First-principles data

Calculations on 4H-SiC (P63mc) with Al on 2.08% of the Si sites (1.0×10²¹ cm⁻³) (periodic array of neutral dopants, site beside 4 C (hexagonal), at the undoped r2SCAN lattice, site symmetry 3m, no spin-orbit coupling) with LAK on r²SCAN geometries (remark: not checked against measurements; another form is close in energy, and other methods may prefer it) yield a shift of the valence band edge on doping (aligned at the host's cores) of 0.068 eV, a spectral weight kept by the valence band edge of 95 %, a share of the valence band edge on Al of 1.4 %, a shift of the conduction band edge on doping (aligned at the host's cores) of 0.057 eV, a spectral weight kept by the conduction band edge of 99 % and a share of the conduction band edge on Al of 0.6 %.

Calculations on aqueous [FeF(H2O)5]⁺ (octahedral, quintet) with B3LYP-D4/C-PCM with no outer waters yield a O-H bond length of the most positive H of 0.971 Å, a zero-point energy of 319.1 kJ/mol and a coordination number of Fe of 6.

Calculations on a surface O atom (bonded to 3 Zr, and to Zr of the adsorbate; 0.9 Å below the adsorbate-free surface's top heavy atom) beside the adsorbed product of the step O-H* + Zr(NEtMe)4 → O-Zr(NEtMe)3* + HNEtMe on (-111)-oriented monoclinic ZrO2 after surface hydroxylation (4.5 × 10¹⁴ OH/cm² in bridging sites) (coverage 0.75 × 10¹⁴ cm⁻²) with r²SCAN on r²SCAN+rVV10 geometries (remark: the product may have lower forms) yield a Bader charge of O (ground state) of -1.37 e and a Bader charge of O (with the core hole, counting its charge) of -0.85 e.

Calculations on the reaction OH* + imidazole → N2C3H3* + H2O on amorphous SiO2 with 4.1 OH per nm² (1.45 nm² cell, gas at 10 Pa) with transition-state theory on r²SCAN+rVV10 (remark: this method missed its lab check on sticking probabilities; one patch of a glass that a learned potential made; the reference surface relaxed to a lower form; the slab has a lower form) yield a log10 of the reverse rate constant in s⁻¹ (250 °C) of 8.1 and a log10 of the reaction probability per collision (250 °C) of -13.1.

Calculations on Au on N's site in free-standing monolayer h-BN with HSE (remark: the conduction band edge is a weakly bound state; such values missed their lab check) yield a transition level below conduction band (+2/+1) of 6.54 eV, a transition level below conduction band (+1/0) of 4.21 eV and a transition level below conduction band (0/-1) of 0.46 eV.

Calculations on HfCl4 adsorbed on a full inhibitor layer of bis(dimethylamino)dimethylsilane (bound by SiMe2(NMe2)2 + H* → SiC4H12N* + C2H7N; 1.8 per nm²), less one molecule per cell, on a-Al2O3 (7.2 OH/nm²) (in-plane cell area 1.11 nm²) with transition-state theory on r²SCAN+rVV10 (remark: not checked against measurements; one patch of a glass that a learned potential made; the slab has a lower form; with estimated vibrations) yield a Arrhenius activation energy of molecular desorption (250 °C) of 2.59 eV, a log10 of the prefactor of molecular desorption in s⁻¹ (250 °C) of 17.0, a log10 of the rate constant of molecular desorption in s⁻¹ (150 °C) of -13.8, a log10 of the rate constant of molecular desorption in s⁻¹ (250 °C) of -7.9 and a log10 of the rate constant of molecular desorption in s⁻¹ (350 °C) of -3.9.

With r²SCAN+rVV10, we obtain for adsorbed WCl6 on the hydroxylated (-111) surface of monoclinic HfO2, with 2.3 terminal and 2.3 bridging OH groups per nm² (non-dissociative adsorption, θ = 0.76 nm⁻²) (remark: at best metastable, as a reacted form is lower in r2SCAN+rVV10; a bond of the surface opens) a net Bader charge on the adsorbate of -0.37 e and a vacuum level shift on adsorption of 0.49 eV.

With scalar-relativistic r²SCAN, we obtain for an isolated pair of neutral K and Cr atoms (lowest electronic state found, relative to the separate atoms) (remark: not checked against measurements) an interaction energy (1.8 Å apart) of 3.670 eV, an interaction energy (2 Å apart) of 1.852 eV, an interaction energy (2.2 Å apart) of 0.861 eV, an interaction energy (2.4 Å apart) of 0.262 eV, an interaction energy (2.6 Å apart) of -0.111 eV and an interaction energy (2.8 Å apart) of -0.337 eV.

Calculations on the reaction HfCl4 → HfCl3* + Cl* at a full inhibitor layer of HCOOH (bound by HCOOH → CHO2* + ½ H2; 7.6 per nm²) on clean Ru(0001) (in-plane cell area 1.57 nm²) with optB88-vdW//r²SCAN+rVV10 (remark: not checked against measurements; the inhibitors move aside, over an unknown barrier) yield a reaction energy (from the separated reactants to the adsorbed products) of -0.37 eV.

Calculations on a magnesium dopant on a silicon site (MgSi) in zinc blende Ge0.5Si0.5 [No. 216] (ordered cell, defect charge -2) with r²SCAN yield an on-site force constant of Mg (in any direction) of 8.6 eV/Å².

With PBEsol ΔSCF on r²SCAN+rVV10 geometries, we obtain for a surface Cu atom (bonded to 9 Cu, and to Al of the adsorbate; level with the adsorbate-free surface's top heavy atom; one of 2 alike) beside intact adsorbed AlMe3 on clean Cu(111) (coverage 1.14 × 10¹⁴ cm⁻²) (remark: its lab check passed, but had no case like this) a core-level Cu 2p3/2 binding energy (from the Fermi level, calibrated to one measured line) of 932.73 eV and a core-level Cu 2p3/2 binding-energy shift (relative to the substrate's own line) of -0.08 eV.

With B2GP-PLYP-D3(BJ)//ωB97X-D3(BJ), we obtain for cleavage of the Mo(CO)5–Cl bond in gas-phase MoCl(CO)5 (remark: not checked against measurements) a bond dissociation energy at 0 K of 2.47 eV.

Calculations on the ligand-exchange equilibrium [SbF(OH)5]⁻ + HF ⇌ [SbF2(OH)4]⁻ + H2O in water with ωB97M-V/C-PCM//B3LYP-D4 with no outer waters (remark: not checked against measurements, and ωB97M-V/SMD's mean absolute error on binding constants is 8.1 log units) yield a log10 of the equilibrium constant at 25 °C of 7.7.

Calculations on gaseous SiClBr2⁻ (singlet, anion of: dibromochlorosilyl radical) with ωB97X-D3(BJ) yield a Hirshfeld charge on the Si atom of -0.04 e, a Hirshfeld charge on the Cl atom of -0.30 e and a Hirshfeld charge on each Br atom of -0.33 e.

Calculations on gaseous GaO2 (name: gallium dioxide) with ωB97M-V//ωB97X-D3(BJ) (remark: not checked against measurements) yield a vertical ionization energy of 10.47 eV, a vertical electron affinity of 3.85 eV and an anion vertical detachment energy of 4.12 eV.

Calculations on Ru on Ti's site in Ti2N [P42/mnm] with optB86b-vdW on r²SCAN geometries (remark: not checked against measurements) yield a solution energy (against bulk Ru and bulk Ti) of 1.91 eV.